First-principles data

Au4GaGe (P4/mmm, #123) was studied in r²SCAN, where its Au 5d projected DOS at the Fermi level (states/eV per Au atom) equals 0.12, its Ga 4s projected DOS at the Fermi level (states/eV per Ga atom) equals 0.12, its Ga 4p projected DOS at the Fermi level (states/eV per Ga atom) equals 0.42, its Ge 4s projected DOS at the Fermi level (states/eV per Ge atom) equals 0.11 and its Ge 4p projected DOS at the Fermi level (states/eV per Ge atom) equals 0.49.